Calculated properties

Within r2SCAN+rVV10, HfTi4C5 [I4/mmm] is found to have an energy of formation of -1.04 eV/atom.
The (001) surface plane of triclinic Ir2MnNi6 [P-1] (10.8 Å slab) was studied in DFT-LDA (remark: not the ground state; doubtful: it includes the strain energy of another functional's geometry), where its surface energy equals 3.21 J/m2.
trigonal Ru3ScSn2 [P-3m1] was studied in BEEF-vdW (remark: doubtful: it includes the strain energy of another functional's geometry), where its energy of formation equals -0.40 eV/atom.
A (001) film of ZnInGa (about 12 Å thick (on the ordered crystal's own axes)) was studied in r2SCAN meta-GGA, where its work function equals 4.16 eV.
SrPbO2 [P4/mmm] was studied in DFT (PBEsol), where its energy of mixing from SrO and PbO in the Fm-3m structure equals -45.67 meV/atom.
The point defect V_Co^{0} in monoclinic CoFePt2 [Cm] (cell size N_atoms = 36) was studied in r2SCAN meta-GGA (remark: doubtful: this method may have relaxed the cell to another structure than the given one), where its density of states within about 0.4 eV of the Fermi level equals 0.580 states/eV per atom, its spin polarisation near the Fermi level equals -50.57 %, its net spin moment of the cell equals 51.48 μB and its largest spin moment on one atom equals 3.374 μB.
Within DFT (PBEsol), the point defect Pd_Co in orthorhombic Co2PuSi2 [Fmmm] (substitution level 1/12) is found to have a density of states within about 0.4 eV of the Fermi level of 1.697 states/eV per atom, a net spin moment of the cell of 0.000 μB and a largest spin moment on one atom of 4.657 μB.
cubic AsCoTe [P213] was studied in MACE-MPA-0 (machine-learned potential), where its lowest optical phonon at the zone centre (negative if imaginary) equals 95.85 cm⁻¹.
The (11-20) surface plane of rhombohedral I2KTl [R-3m] (4.9 Å slab) was studied in HSE06 hybrid DFT, where its surface energy equals 0.11 J/m2.
The point defect Sr_Ba (7-fold site) in orthorhombic barium orthosilicate (substitution level 1/8) was studied in HSE06 hybrid DFT, where its substitution energy equals -0.14 eV.
The point defect Ca_Cu^{0} in trigonal CaCu2P2Sr [P-3m1] (cell size N_atoms = 24) was studied in r2SCAN meta-GGA, where its density of states within about 0.4 eV of the Fermi level equals 0.302 states/eV per atom.
The (11-20) surface plane of rhombohedral IPSrZr [R3m] (6.0 Å slab) was studied in r2SCAN meta-GGA, where its density of states within about 0.2 eV of the Fermi level equals 0.620 states/eV per atom.
tetragonal Ag4AlSc5 [P4/mmm] was studied in HSE12, where its density of states within about 0.2 eV of the Fermi level equals 0.490 states/eV per atom.
Within DFT-LDA, the point defect In_Mo in wolframite-type magnesium molybdate (substitution level 1/4) is found to have a net spin moment of the cell of 3 μB and a largest spin moment on one atom of 0.583 μB.
The point defect V_Ge^{0} (5-fold site) in tetragonal AlCa2Cu4Ge3 [P-4m2] (30-atom cell, chemical potentials of the pure elements) was studied in HSE06 hybrid DFT (remark: doubtful: it includes the strain energy of another functional's geometry), where its defect formation energy equals 1.75 eV.
monoclinic Bi2La2O4SeTe [Pm] was studied in SevenNet-0 (machine-learned potential), where its energy of formation equals -2.01 eV/atom.